- tetragonal silica (I4$_{1}$/amd): DFT (PBEsol) ΔE relative to the rutile structure 65.96 meV/atom
- fluorite-type tin dioxide (Fm-3m): rigid-ion Morse (force field) ΔE relative to the rutile structure 312.0 meV/atom